DFT results

crystal	space group	theory	remark	mixing energy relative to Cu and Al in the Fm-3m structure [meV atom⁻¹]
AlCu	P4/mmm	GGA-PBE	doubtful: it includes the strain energy of another functional's geometry	-154.2